DFT results

formula	system	method	remark	result
near-interface Ge dangling bond with two O and one Ge back-bonds at GeO2 on Ge(001) (model 2)	1.1 Å into the amorphous GeO2 from interface 1, total charge 0, reaction: Ge-H → H in one of that atom's back bonds	HISS	one path at one site in one model; the bonds that change differ from those named; not checked against measurements	forward energy barrier 2.14 eV; reverse barrier 1.26 eV; ΔE = E_final − E_initial 0.88 eV
SiO2 on Si0.5Ge0.5(001) with the in-plane lattice parameter of the Si0.5Ge0.5 fixed to that of Si	Si dangling bond (backed by two Si and one Ge, a centre of the Pb family) near the interface, 0.9 Å into the Si0.5Ge0.5 from interface 1, total charge 0, reaction: Si• + HF → Si-F + H	LC-ωPBE	one path at one site in one model; the released atom ends up bonded, not free; an end point may not be fully relaxed; more than one step, with one saddle converged; not checked against measurements	forward energy barrier 1.36 eV